{"formula": "adsorbed Rh(PF3) on Al/Rh-terminated RhAl(110)", "xc": "rev-vdW-DF2", "minimum bond length from adsorbed-species rhodium to surface aluminum [Å]": 2.37, "shortest Rh-Rh bond length at the adsorbate/surface interface [Å]": 2.79, "r(Rh–P) within the adsorbate [Å]": 2.17, "r(F–P) within the adsorbate [Å]": 1.59}